Calculated properties

Q: What does r2SCAN give for AgGa(SeO4)2 (P-3)?
A: The CBM effective mass is 0.44 m0.

Task: estimate the r2SCAN result for tetragonal Ag2BeGeSe4 (I-4).
Answer: CBM effective mass 0.16 m0

Task: estimate the r2SCAN+rVV10 result for rhombohedral Li4RaBi2 (R-3m).
Answer: CBM effective mass 0.36 m0

Q: What does r2SCAN give for rhombohedral RbPt2O3 (R-3m)?
A: The CBM effective mass is 3.00 m0.

Q: What does r2SCAN give for monoclinic BaLaInO4 (P2_1/c)?
A: The CBM effective mass is 0.41 m0.

Q: What does r2SCAN give for BaMg2Ga2N4 (Cm)?
A: The CBM effective mass is 0.26 m0.

Q: What does r2SCAN give for orthorhombic Y3VO7 (C222_1)?
A: The CBM effective mass is 2.10 m0.

Q: What does r2SCAN give for monoclinic CoAsP (P2_1)?
A: The CBM effective mass is 1.00 m0.